HSE06 run on AlCu2Ca (11-20) [R3m, no. 160], 6.3 Å slab finished: density of states within about 0.2 eV of the Fermi level = 0.367 states/eV per atom
r²SCAN run on Li2CdSiS4 [I-4] finished: volume = 21 Å³/atom